Simulation summary

## trigonal AuIn4Pd3 in P3m1
PET-OMat-S (machine-learned potential) results
formation energy from the elements: -0.20 eV per atom

## rhombohedral ordered Ga0.4Al0.6As in R3m
PET-OMAD-S (machine-learned potential) results
formation energy from the elements: -0.38 eV per atom

## hexagonal ordered Nb0.5Ta0.5N in P-6m2, ordered, space group P-6m2, 62% unlike pairs
PET-MAD-S 1.6 (machine-learned potential) results
formation energy from the elements: -1.37 eV per atom

## monoclinic C3CrSi3Ta5 in Cm
PBE results
remark: doubtful: it includes the strain energy of another functional's geometry
formation energy from the elements: -0.30 eV per atom